S on the W site at the (103)[010] symmetric tilt grain boundary in C11b WSi₂ (one solute atom per 1.00 nm²) was studied in RPBE (remark: not checked against measurements), where its minimum segregation energy over all sites, relative to a substitutional site in bulk WSi₂ (negative if bound) equals -1.24 eV.